compound	symmetry	method	result
monoclinic In5Ni2Sc4	#10	r²SCAN	width of hyperbolic range 0.00 eV; mean interband ε2 from 800 to 2500 nm 36
SrPu2Se4	Cmcm	r²SCAN+rVV10	nearest neighbours (Pu–Se) 2.83 Å; nearest neighbours (Sr–Se) 3.03 Å
rhombohedral AgBaIn2	#166	r²SCAN	electrons per atom (filled shells, Ba 5p) 6.0; band centre from the Fermi level (filled shells, Ba 5p) -13.90 eV; electrons per atom (filled shells, Ag 4d) 9.8; band centre from the Fermi level (filled shells, Ag 4d) -4.91 eV; electrons per atom (filled shells, In 5s) 1.4; band centre from the Fermi level (filled shells, In 5s) -5.04 eV
tetragonal AgCu4Zn8	#139	r²SCAN	interband ε2 (0.5 eV) 81; interband ε2 (0.75 eV) 65; interband ε2 (1 eV) 47; interband ε2 (1.25 eV) 61; interband ε2 (1.5 eV) 47; interband ε2 (2 eV) 28